DFT results

diamond (C), Os at a substitutional site (Os_{C}), charge -1, spin 1/2, about C3v symmetry, nucleus: C with 4 C at 1.49 to 1.56 Å, 2.7 Å from the atom with the most spin, mean of 3 alike by PBEsol on HSE06 geometries → ¹³C Fermi contact term a 12.1 MHz, anisotropic ¹³C HFC A_aniso (A∥ = A_iso + 2A_aniso) 0.95 MHz, atomic spin population (Voronoi partitioning) 0.019 electrons
beta-SiC, defect pair of a C-on-Si antisite and a H interstitial defect (C_{Si}–H_{i}), 3C polytype, charge 0, spin 1/2, about C3v symmetry, nucleus: C with 4 Si at 1.88 to 1.89 Å, 5.07 Å from the atom with the most spin by DD-PBE0 on HSE06 geometries → ¹³C Fermi contact term a 8.37 MHz, anisotropic ¹³C HFC A_aniso (A∥ = A_iso + 2A_aniso) 0.16 MHz, atomic spin population (Voronoi partitioning) 0.002 electrons
corundum (Al2O3), defect pair of C on the O site and Y on the Al site (C_{O}–Y_{Al}), charge +3, spin 1/2, about C1 symmetry, nucleus: C with 2 O at 1.40 to 1.41 Å, 2 Al at 2.19 to 2.27 Å and 1 Y at 2.31 Å, part of the defect and with the most spin by HSE06 hybrid DFT → ¹³C Fermi contact term a 117 MHz, anisotropic ¹³C HFC A_aniso (A∥ = A_iso + 2A_aniso) 71.2 MHz, atomic spin population (Voronoi partitioning) 0.616 electrons, PAW-sphere s spin population of the atom 0.028 electrons, spin-up minus spin-down p occupation in the atom's PAW sphere 0.359 electrons